Simulation summary

[MACE-MPA-0 (machine-learned potential)] Sc4AgZn5 (space group P4/mmm): volume = 18.1 Å³/atom
[r2SCAN meta-GGA] NiFe2Se4 (space group C2/m), (001) slab, 15.6 Å film (remark: doubtful): calculated band gap = 0.00 eV